Calculated properties

r2SCAN ΔSCF with a full core hole gives H2N–Si(CH2)–O–Si–F dimers at +0.5% strain a left-atom Si 2p BE shift of 1.46 eV and a 2p core-level shift (CLS) of the right-hand silicon atom of 1.98 eV.
Quantum ESPRESSO (PBE, equivalent core) predicts that the HO–Si–CH2–Si–CH3 surface dimer has a left-atom Si 2p BE shift of 1.06 eV and a 2p core-level shift (CLS) of the right-hand silicon atom of 0.62 eV.